Task: estimate the LAK with a full core hole on r2SCAN geometries result for an O atom (neighbours Ga at 1.91 Å (which has 4 O), Ga at 1.98 Å (4 O), Zn at 2.03 Å (4 O), In at 2.29 Å (5 O); 3.05 Å from the defect) at an O vacancy (charge +2; the missing O was bonded to 2 In and 2 Zn; nearest metals Zn at 2.2 Å, Zn at 2.2 Å, Ga at 2.7 Å, In at 2.8 Å and In at 2.9 Å) in amorphous phase of In-Ga-Zn-O with 1:1:4 cation stoichiometry (broadening of 1 eV, energy axis shifted so the ZnO peak matches experiment) (remark: such values missed their lab check; a learned potential made the glass).
Answer: onset of the O K-edge absorption (where the cross-section reaches 0.25 Mb) 532.41 eV, centroid of the O K-edge absorption (over 528 to 548 eV) 538.61 eV, peak energy of the O K-edge absorption (1st of 2 peaks) 534.7 eV and peak energy of the O K-edge absorption (2nd of 2 peaks) 539.2 eV

Q: What does r2SCAN with half a core hole give for an O atom (neighbours In at 2.05 Å (which has 5 O), In at 2.13 Å (6 O), In at 2.17 Å (6 O)) in In-Ga-O in the amorphous phase (In:Ga at. ratio 2:1) (pristine structure from quench run 6, 1 eV line broadening, absolute energy scale set by the measured peak of ZnO) (remark: such values missed their lab check; a learned potential made the glass)?
A: The onset of the O K-edge absorption (where the cross-section reaches 0.25 Mb) is 531.24 eV, the centroid of the O K-edge absorption (over 528 to 548 eV) is 538.19 eV, the peak energy of the O K-edge absorption (1st of 2 peaks) is 533.6 eV and the peak energy of the O K-edge absorption (2nd of 2 peaks) is 538.9 eV.